DFT results

Calculations on the Σ9(221)[1-10] STGB in CsCl-type RuAl with Ti substituted for Al (GB solute coverage = 1.25 atoms nm⁻²) with r2SCAN (remark: not checked against measurements; the solute's site lies off the boundary plane) yield a segregation energy at the most favourable site relative to the corresponding bulk RuAl site, negative if bound of 0.05 eV.